According to PBEsol, N_i at the Σ3(111)[1-10] STGB in bcc Mo (one nitrogen atom for every 0.17 nm² of grain boundary, elongated normal to it at 0 K with transverse dimensions constrained, 30-site bicrystal of least width 4.5 Å, boundaries separated by 14 Å, strain based on the clean bicrystal's length, positive values tensile) (remark: not fully relaxed; a rearranged structure's, as it has already given way in part) has a normal stress (at 21.75% strain) of 25.7 GPa, a normal stress (at 22.5% strain) of 24.8 GPa and a normal stress (at 24% strain) of 26.0 GPa. At the RPBE level, the Σ5 (210)[001] symmetric tilt grain boundary in fcc Cu (0 K tensile test along the boundary normal without Poisson contraction, 30-site bicrystal, smallest width 3.6 Å, boundary separation 12 Å, cutoff energy 450 eV, strain referenced to the pristine bicrystal length, tensile positive) (remark: not fully relaxed) shows a normal stress (at 18.75% strain) of 9.6 GPa, a normal stress (at 19.5% strain) of 9.9 GPa and a normal stress (at 21% strain) of 9.8 GPa.